rev-vdW-DF2 with spin-orbit coupling predicts that a parallel bilayer of MoSe2 midway between AbA BcB and AbA CaC stacking (sites lettered from the bottom, anions in capitals, doped by two symmetric gates, carriers at 300 K, atoms held fixed) (remark: not checked against measurements) has an electronic free energy relative to AbA BcB stacking at an electron density of 3×10¹³ cm⁻² of 17.33 meV per unit cell.
r2SCAN+rVV10 predicts that a bilayer of MoSSe (Se-Mo-S from the bottom) on MoSSe (S-Mo-Se from the bottom) midway between AbA BcB and AbA CaC stacking (bottom-up stacking notation, uppercase anions, clamped-ion calculation with symmetric dual-gate doping and 300 K carriers) (remark: not checked against measurements) has an electronic free energy relative to AbA BcB stacking at an electron density of 3×10¹³ cm⁻² of 13.09 meV per unit cell.
DFT (LDA) predicts that a bilayer of WSSe (S-W-Se from the bottom) on WSSe (Se-W-S from the bottom) midway between AbA BcB and AbA CaC stacking (bottom-up stacking notation, uppercase anions, clamped-ion calculation with symmetric dual-gate doping and 300 K carriers) (remark: not checked against measurements) has an electronic free energy relative to AbA BcB stacking at an electron density of 3×10¹³ cm⁻² of 19.19 meV per unit cell.